Simulation summary

According to r2SCAN+rVV10, SrMnGe (strontium manganese germanide) in P4/nmm has a bulk modulus divided by modulus of rigidity of 1.34, a longitudinal acoustic velocity of 4.42 km s⁻¹, a speed of sound (transverse waves) of 2.71 km s⁻¹, a Debye velocity of 2.99 km s⁻¹, a characteristic Debye temperature Θ of 310 K and a κ$_{ph}$,min of 0.66 W m-1 K-1.

According to r2SCAN, Mg6IrIn2 in P-62m (remark: metallic, and in good metals electrons carry most of the heat) has a bulk modulus divided by modulus of rigidity of 1.76, a longitudinal acoustic velocity of 4.32 km s⁻¹, a speed of sound (transverse waves) of 2.46 km s⁻¹, a Debye velocity of 2.73 km s⁻¹, a characteristic Debye temperature Θ of 297 K and a κ$_{ph}$,min of 0.68 W m-1 K-1.

According to r2SCAN+rVV10, PtSe$_{2}$ (platinum selenide) in R$\bar{3}$m has a bulk modulus divided by modulus of rigidity of 1.95, a longitudinal acoustic velocity of 2.90 km s⁻¹, a speed of sound (transverse waves) of 1.60 km s⁻¹, a Debye velocity of 1.78 km s⁻¹, a characteristic Debye temperature Θ of 188 K and a κ$_{ph}$,min of 0.42 W m-1 K-1.

At the r2SCAN level, Zn(NO3)2 in Pa-3 shows a bulk modulus divided by modulus of rigidity of 3.67, a longitudinal acoustic velocity of 4.75 km s⁻¹, a speed of sound (transverse waves) of 2.12 km s⁻¹, a Debye velocity of 2.39 km s⁻¹, a characteristic Debye temperature Θ of 314 K and a κ$_{ph}$,min of 0.97 W m-1 K-1.